DFT results

[rev-vdW-DF2//r2SCAN+rVV10] exposed (100) plane of delta-phase ZnCl2, reaction Zn* + 2 Cl* + 2 N2H4(g) → Zn vacancy + ZnCl2(N2H4)2(g) at a top Zn atom (originally bonded to 4 Cl), surface area of 1.82 nm² per cell (remark: not checked against measurements): overall reaction energy per atom removed = 0.38 eV
[rev-vdW-DF2//r2SCAN+rVV10] crystalline HfF4 [C2/c], etch reaction HfF4(s) + 4 H2(g) → HfH4(g) + 4 HF(g) (remark: only r2SCAN+rVV10 has a lab check's verdict): overall reaction energy per atom removed = 11.39 eV
[r2SCAN+rVV10] (10-14) surface of MgCl2, reaction Mg* + 2 Cl* + 2 HI(g) → Mg vacancy + MgI2(g) + 2 HCl(g) at a top Mg atom (originally bonded to 5 Cl), surface area of 1.56 nm² per cell (remark: this method missed its lab check on which materials etch): overall reaction energy per atom removed = 3.24 eV
[rev-vdW-DF2//r2SCAN+rVV10] fluorinated monoclinic ZrO2(-111), with 18.0 F per nm², reaction Zr* + 4 F* + 3 Sn(acac)2(g) → Zr vacancy + ZrF(acac)3(g) + 3 SnF(acac)(g) at a top Zr atom (originally bonded to already come out onto the surface, 6.4 Å from its site, and has 6 F), in a rebuilt form of the surface, 1.33 nm² cell (remark: r2SCAN+rVV10 missed its lab check on which materials etch; the surface has many rebuilt forms, and lower ones may exist; the surface is metastable, as it has a lower form): overall reaction energy per atom removed = 1.32 eV
[rev-vdW-DF2//r2SCAN+rVV10] (100) surface of HfF4, reaction Hf* + 4 F* + 3 CH3SH(g) → Hf vacancy + HfF(SCH3)3(g) + 3 HF(g) at a top Hf atom (originally bonded to 6 F), surface area of 1.52 nm² per cell (remark: r2SCAN+rVV10 missed its lab check on which materials etch): overall reaction energy per atom removed = 5.40 eV
[RPBE//r2SCAN+rVV10] crystalline InF3 [R-3c], etch reaction InF3(s) + C2H6(g) → InF2(C2H5)(g) + HF(g) (remark: only r2SCAN+rVV10 has a lab check's verdict): overall reaction energy per atom removed = 2.39 eV
[HSE06-D3(BJ)//r2SCAN+rVV10] amorphous ZrF4 (a-ZrF4), reaction Zr* + 4 F* + Hacac(g) → Zr vacancy + ZrF3(acac)(g) + HF(g) at a top Zr atom (originally bonded to 6 F), surface area of 1.39 nm² per cell (remark: r2SCAN+rVV10 missed its lab check on which materials etch; one site of one small amorphous model): overall reaction energy per atom removed = 2.50 eV
[r2SCAN+rVV10] crystalline NiCl2 [R-3m], etch reaction NiCl2(s) + CH3OH(g) → NiCl(OCH3)(g) + HCl(g): overall reaction energy per atom removed = 3.23 eV
[HSE06-D3(BJ)//r2SCAN+rVV10] F-terminated bixbyite In2O3(111) (3.4 F nm⁻²), reaction In* + 3 F* + Sn(acac)2(g) → In vacancy + InF2(acac)(g) + SnF(acac)(g) at a top In atom (originally bonded to 3 O and 3 F), surface area of 1.78 nm² per cell (remark: r2SCAN+rVV10 missed its lab check on which materials etch): overall reaction energy per atom removed = 4.99 eV
[RPBE//r2SCAN+rVV10] (110) surface of ZnF2, reaction Zn* + 2 F* + pyridine(g) → Zn vacancy + ZnF2(py)(g) (py = pyridine) at a top Zn atom (originally bonded to 5 F), surface area of 1.65 nm² per cell (remark: not checked against measurements): overall reaction energy per atom removed = 1.06 eV
[RPBE//r2SCAN+rVV10] bulk CoCl2 [R-3m], etch reaction CoCl2(s) + HI(g) → CoClI(g) + HCl(g) (remark: only r2SCAN+rVV10 has a lab check's verdict): overall reaction energy per atom removed = 0.56 eV
[rev-vdW-DF2//r2SCAN+rVV10] Co(0001) carrying one adatom, reaction Co* + 2 H(Me2amd)(g) → Co(Me2amd)2(g) + H2(g) (Me2amd = N,N'-dimethylacetamidinate) at the added Co atom (originally bonded to 3 Co), surface area of 1.31 nm² per cell (remark: not checked against measurements; another spin state is close in energy): overall reaction energy per atom removed = 0.49 eV